DFT results

crystal & space group & theory & result \\
\hline
Cd3BeS4 & I-42m & r2SCAN & r.m.s. amplitude of thermal vibration of Cd along the c-axis at T = 298 K 0.119 Å; square root of the mean-square displacement (MSD) of Cd along an axis normal to c at 298 K 0.118 Å; r.m.s. amplitude of thermal vibration of Be along the c-axis at T = 298 K 0.104 Å; square root of the mean-square displacement (MSD) of Be along an axis normal to c at 298 K 0.105 Å; r.m.s. amplitude of thermal vibration of S along the c-axis at T = 298 K 0.101 Å; square root of the mean-square displacement (MSD) of S along an axis normal to c at 298 K 0.100 Å \\
InCrSbO6 & P42nm & r2SCAN+U & r.m.s. amplitude of thermal vibration of In along the c-axis at T = 298 K 0.054 Å; square root of the mean-square displacement (MSD) of In along an axis normal to c at 298 K 0.067 Å; r.m.s. amplitude of thermal vibration of Cr along the c-axis at T = 298 K 0.051 Å; square root of the mean-square displacement (MSD) of Cr along an axis normal to c at 298 K 0.059 Å; r.m.s. amplitude of thermal vibration of Sb along the c-axis at T = 298 K 0.049 Å; square root of the mean-square displacement (MSD) of Sb along an axis normal to c at 298 K 0.056 Å \\
Gd3MnGaS7 & P63 & r2SCAN & r.m.s. amplitude of thermal vibration of Gd along the c-axis at T = 298 K 0.093 Å; square root of the mean-square displacement (MSD) of Gd along an axis normal to c at 298 K 0.091 Å; r.m.s. amplitude of thermal vibration of Mn along the c-axis at T = 298 K 0.094 Å; square root of the mean-square displacement (MSD) of Mn along an axis normal to c at 298 K 0.100 Å; r.m.s. amplitude of thermal vibration of Ga along the c-axis at T = 298 K 0.078 Å; square root of the mean-square displacement (MSD) of Ga along an axis normal to c at 298 K 0.094 Å \\
γ-P$_3$N$_5$ & #44 & r2SCAN & root-mean-square displacement of phosphorus atoms along a at 298 K 0.042 Å; √⟨u_b²⟩ of P at 298 K 0.055 Å; r.m.s. amplitude of thermal vibration of P along the c-axis at T = 298 K 0.054 Å; root-mean-square displacement of nitrogen atoms along a at 298 K 0.050 Å; √⟨u_b²⟩ of N at 298 K 0.070 Å; r.m.s. amplitude of thermal vibration of N along the c-axis at T = 298 K 0.067 Å \\
Ag$_2$GeS$_3$ & #36 & r2SCAN & root-mean-square displacement of silver atoms along a at 298 K 0.220 Å; √⟨u_b²⟩ of Ag at 298 K 0.201 Å; r.m.s. amplitude of thermal vibration of Ag along the c-axis at T = 298 K 0.202 Å; root-mean-square displacement of germanium atoms along a at 298 K 0.113 Å; √⟨u_b²⟩ of Ge at 298 K 0.110 Å; r.m.s. amplitude of thermal vibration of Ge along the c-axis at T = 298 K 0.110 Å \\
Ba$_3$LaScS$_6$ & #167 & r2SCAN+rVV10 & r.m.s. amplitude of thermal vibration of S along the c-axis at T = 298 K 0.090 Å; square root of the mean-square displacement (MSD) of S along an axis normal to c at 298 K 0.099 Å \\
CaAg$_2$F$_6$ & #2 & r2SCAN+rVV10 & root-mean-square displacement of fluorine atoms along a at 298 K 0.112 Å; √⟨u_b²⟩ of F at 298 K 0.115 Å; r.m.s. amplitude of thermal vibration of F along the c-axis at T = 298 K 0.107 Å \\
WMoTe$_3$Se & #156 & r2SCAN+rVV10 & r.m.s. amplitude of thermal vibration of Se along the c-axis at T = 298 K 0.075 Å; square root of the mean-square displacement (MSD) of Se along an axis normal to c at 298 K 0.081 Å \\
CaTa$_2$O$_6$ & #12 & r2SCAN & root-mean-square displacement of oxygen atoms along a at 298 K 0.087 Å; √⟨u_b²⟩ of O at 298 K 0.089 Å; r.m.s. amplitude of thermal vibration of O along the c-axis at T = 298 K 0.089 Å \\
TlMoO$_2$(PO$_4$) & #70 & r2SCAN & root-mean-square displacement of phosphorus atoms along a at 298 K 0.081 Å; √⟨u_b²⟩ of P at 298 K 0.090 Å; r.m.s. amplitude of thermal vibration of P along the c-axis at T = 298 K 0.078 Å; root-mean-square displacement of oxygen atoms along a at 298 K 0.131 Å; √⟨u_b²⟩ of O at 298 K 0.127 Å; r.m.s. amplitude of thermal vibration of O along the c-axis at T = 298 K 0.121 Å \\
Ba$_3$Zr$_2$S$_7$ & #136 & r2SCAN+rVV10 & r.m.s. amplitude of thermal vibration of Ba along the c-axis at T = 298 K 0.106 Å; square root of the mean-square displacement (MSD) of Ba along an axis normal to c at 298 K 0.140 Å; r.m.s. amplitude of thermal vibration of Zr along the c-axis at T = 298 K 0.103 Å; square root of the mean-square displacement (MSD) of Zr along an axis normal to c at 298 K 0.085 Å; r.m.s. amplitude of thermal vibration of S along the c-axis at T = 298 K 0.133 Å; square root of the mean-square displacement (MSD) of S along an axis normal to c at 298 K 0.135 Å \\
RhSeF & P3m1 & r2SCAN+rVV10 & r.m.s. amplitude of thermal vibration of Rh along the c-axis at T = 298 K 0.103 Å; square root of the mean-square displacement (MSD) of Rh along an axis normal to c at 298 K 0.073 Å; r.m.s. amplitude of thermal vibration of Se along the c-axis at T = 298 K 0.104 Å; square root of the mean-square displacement (MSD) of Se along an axis normal to c at 298 K 0.077 Å; r.m.s. amplitude of thermal vibration of F along the c-axis at T = 298 K 0.112 Å; square root of the mean-square displacement (MSD) of F along an axis normal to c at 298 K 0.113 Å \\
Ni$_{19}$Ge$_{12}$ & #5 & r2SCAN & root-mean-square displacement of nickel atoms along a at 298 K 0.089 Å; √⟨u_b²⟩ of Ni at 298 K 0.087 Å; r.m.s. amplitude of thermal vibration of Ni along the c-axis at T = 298 K 0.081 Å; root-mean-square displacement of germanium atoms along a at 298 K 0.085 Å; √⟨u_b²⟩ of Ge at 298 K 0.080 Å; r.m.s. amplitude of thermal vibration of Ge along the c-axis at T = 298 K 0.084 Å \\
MnV$_2$Se$_4$ & #12 & r2SCAN & root-mean-square displacement of manganese atoms along a at 298 K 0.097 Å; √⟨u_b²⟩ of Mn at 298 K 0.105 Å; r.m.s. amplitude of thermal vibration of Mn along the c-axis at T = 298 K 0.106 Å; root-mean-square displacement of vanadium atoms along a at 298 K 0.083 Å; √⟨u_b²⟩ of V at 298 K 0.078 Å; r.m.s. amplitude of thermal vibration of V along the c-axis at T = 298 K 0.076 Å \\
BaLa$_2$PtO$_5$ & #127 & r2SCAN & r.m.s. amplitude of thermal vibration of Ba along the c-axis at T = 298 K 0.103 Å; square root of the mean-square displacement (MSD) of Ba along an axis normal to c at 298 K 0.103 Å; r.m.s. amplitude of thermal vibration of La along the c-axis at T = 298 K 0.076 Å; square root of the mean-square displacement (MSD) of La along an axis normal to c at 298 K 0.068 Å; r.m.s. amplitude of thermal vibration of Pt along the c-axis at T = 298 K 0.056 Å; square root of the mean-square displacement (MSD) of Pt along an axis normal to c at 298 K 0.067 Å \\
CoPdTeO$_6$ & #163 & r2SCAN+U & r.m.s. amplitude of thermal vibration of Co along the c-axis at T = 298 K 0.078 Å; square root of the mean-square displacement (MSD) of Co along an axis normal to c at 298 K 0.070 Å; r.m.s. amplitude of thermal vibration of Pd along the c-axis at T = 298 K 0.062 Å; square root of the mean-square displacement (MSD) of Pd along an axis normal to c at 298 K 0.050 Å; r.m.s. amplitude of thermal vibration of Te along the c-axis at T = 298 K 0.062 Å; square root of the mean-square displacement (MSD) of Te along an axis normal to c at 298 K 0.051 Å \\